Formula, Case, Method, Remark, Voronoi spin population of the atom [electrons]
Si, "substitutional Fe impurity, charge +1, spin 3/2, about Cs symmetry, nucleus: Fe with 4 Si at 2.36 to 2.43 Å, part of the defect and with the most spin", r2SCAN on HSE06 geometries, not fully relaxed; another electronic state than HSE06's; may be spin-contaminated; sensitive to the k-mesh, 3.165